Q: What does r2SCAN-D4//ωB97X-D3(BJ) give for the gas-phase reaction of MeCpPtMe3 with SiCl4 to give MeCpPtMe2Cl and SiCl3CH3 (remark: not checked against measurements)?
A: The ΔH_rxn at 298 K is -7.6 kJ mol⁻¹.

Task: estimate the PBE0-D3(BJ)//ωB97X-D3(BJ) (ωB97X-V for some structures) result for the gas-phase silylation Ru(Me-amd)2(CO)2 + SiH2Cl2 → Ru(Me-amd)(SiHCl2)(CO)2 + HMe-amd (HMe-amd: N,N'-dimethylacetamidine, Me-amd: N,N'-dimethylacetamidinate) (remark: not checked against measurements).
Answer: ΔH_rxn at 298 K -34.1 kJ mol⁻¹

Q: What does r2SCAN-D4//ωB97X-D3(BJ) give for the homogeneous gas-phase protolytic reaction between WH(O)Cl3 and H2 producing WH2(O)Cl2 and HCl (remark: the same calculation in ωB97M-V missed its lab check on transition metals' reaction enthalpies)?
A: The ΔH_rxn at 298 K is 75.5 kJ mol⁻¹.

Task: estimate the CCSD(T)//ωB97X-D3(BJ) result for the homogeneous gas-phase protolytic reaction between Ti(CH3O)2Cl2 and CH3OH producing Ti(CH3O)3Cl and HCl (remark: the same calculation in ωB97M-V missed its lab check on transition metals' reaction enthalpies).
Answer: ΔH_rxn at 298 K 12.5 kJ mol⁻¹